DFT results

## α-cristobalite SiO2(101) with 4.9 single silanols per nm², C atom (in C6H17HfN2; bonded to 3 H and N; 3.2 Å above the adsorbate-free surface's top heavy atom) of the adsorbed product of the step O-Hf(NEtMe)3* + H2 → O-HfH(NEtMe)2* + HNEtMe (earlier: Hf(NEtMe)4 binds at O-H and loses NEtMe as HNEtMe), coverage 0.61 per nm²
PBEsol ΔSCF on r2SCAN+rVV10 geometries results
remark: not checked against measurements; the product may have lower forms
carbon 1s core-electron binding-energy shift relative to C bonded to 3 H and N in gaseous Hf(NEtMe)4, averaged over 4 such atoms: 0.39 eV